LaCu$_2$Si$_2$ in I4/mmm, No. 139, point defect Pd$_{Cu}$, Pd doping level: 25% by PBEsol (remark: doubtful: the k-mesh, or the interpolation on it, may be too coarse) => electronic density of states near the Fermi level (within about 0.4 eV) 0.349 states/eV per atom
CaF2-type platinum dialuminide, (110) facet, t$_{film}$ = 10.5 Å by PBE => surface energy 1.3 J/m^2